With TASK, we obtain for V_C near the interface of SiO2 on the polar faces of 4H-SiC, model 3 (interface 1: SiO2 on Si-face 4H-SiC(0001), depth in SiC: 6.4 Å, nearest neighbors of site: 4 Si) (remark: one site in one model; the same calculation in HSE06 missed its lab check) a disproportionation energy U_eff for 2 D^q → D^(q+1) + D^(q−1), q = +1 of 0.05 eV, a disproportionation energy U_eff for 2 D^q → D^(q+1) + D^(q−1), q = 0 of 1.20 eV and a disproportionation energy U_eff for 2 D^q → D^(q+1) + D^(q−1), q = -1 of -0.16 eV.
With HSE06, we obtain for a Si vacancy near the SiO2/Si(111) interface (depth 8.0 Å in Si (interface 1), site coordinated by 4 Si) (remark: one site in one model; a nearby site is lower; a lower state of another sort isn't counted; this method missed its lab check) a disproportionation energy U_eff for 2 D^q → D^(q+1) + D^(q−1), q = 0 of 0.88 eV and a disproportionation energy U_eff for 2 D^q → D^(q+1) + D^(q−1), q = -1 of -0.04 eV.